{"compound": "NdRu4B4", "space_group": "I4_1/acd", "method": "r2SCAN", "first-neighbor distance r(B–B) [Å]": 1.82, "nearest-neighbour bond length d(Ru–B) [Å]": 2.14, "nearest-neighbour bond length d(Nd–Ru) [Å]": 2.95}